DFT results

CuPdO2 (No. 53) was studied in r2SCAN, where its bulk elastic modulus equals 174 GPa.

Li2PdGa (No. 216) was studied in r2SCAN, where its bulk elastic modulus equals 75 GPa.

Li5AuAs2 (No. 194) was studied in r2SCAN, where its bulk elastic modulus equals 40 GPa.

Within r2SCAN, Ti2Pb2C (P63/mmc) is found to have a bulk elastic modulus of 70 GPa.

Within r2SCAN, NbSiAs (P4/nmm) is found to have a bulk elastic modulus of 160 GPa.

Within r2SCAN, CaHfNi4Si4 (No. 123) is found to have a bulk elastic modulus of 144 GPa.

Within r²SCAN+rVV10, TlCoMn3O8 (No. 166) is found to have a bulk elastic modulus of 65 GPa.

Within r²SCAN+rVV10, Tl2Se (P31m) is found to have a bulk elastic modulus of 22 GPa.

Li2LuBe2As3 (No. 166) was studied in r²SCAN+rVV10, where its bulk elastic modulus equals 73 GPa.

Within r2SCAN, ZrTe (No. 194) is found to have a bulk elastic modulus of 100 GPa.

Within r²SCAN+rVV10, KAl(CO3)2 (C2/c) is found to have a bulk elastic modulus of 84 GPa.

Within PBE, florenskyite (TiFeP) is found to have a bulk elastic modulus of 217 GPa.